Calculated properties

At the PBEsol level, cassiterite (O2Sn) (shear strain of +2.4% between the [100] and [001] directions) shows a mean distance to the closest neighbouring atom of 2.064 Å, a minimum first-shell distance around O of 2.064 Å and a first-shell O bond distance (max.) of 2.083 Å.
According to PET-OMat-S+D3(BJ) (machine-learned potential), hexagonal La2O3 (P-3m1) (biaxial ε∥ = +1.5%, (0001) plane) has a min. optical phonon freq. at Γ (imag. as negative) of 102.5 cm-1.
At the PBE level, LaOPZn (P4/nmm) shows a mean atomic volume of 18 A^3/atom.
According to PBEsol, CNTi2 (Pmmn) (uniaxial strain ε = +0.8% along [100]) has a cell length a of 3.028 Å, a b lattice parameter of 4.239 Å, a unit-cell edge length c of 6.010 Å, a mass per unit volume of 5.242 g/cm3, a mean distance to the closest neighbouring atom of 2.115 Å and a minimum first-shell distance around N of 2.120 Å.
According to rSCAN, C5Sn (P3m1) has an average DOS within approximately ±0.2 eV of the Fermi level of 0.143 states/eV per atom.
According to PBEsol, Heusler MnNi2Sn (biaxial ε∥ = +0.8%, (111) plane) has a cell length a of 5.981 Å, a mass per unit volume of 9.036 g/cm3, a mean distance to the closest neighbouring atom of 2.563 Å, a minimum first-shell distance around Sn of 2.575 Å, a first-shell Sn bond distance (max.) of 2.595 Å and a lattice strain perpendicular to the (111) planes of -0.524 %. In the lab, unstrained MnNi2Sn (D0_3, Fm-3m) shows a = 6.045 Å.
At the EAM (force field) level, B2 MoW (CsCl-type before relaxation) shows an arithmetic mean of the Voigt and Reuss shear moduli of 137.4 GPa, an aggregate Young's modulus Y (VRH) of 356.9 GPa, a single-crystal elastic constant C11 of 488.1 GPa, a single-crystal elastic constant C12 of 199.1 GPa and a single-crystal elastic constant C44 of 132.9 GPa.
According to PBEsol, α-O2Te (uniaxial strain ε = -1.2% along [110]) has a strain energy of 1.000 meV per atom and a uniaxial stress σ (positive in tension) of -1.499 GPa.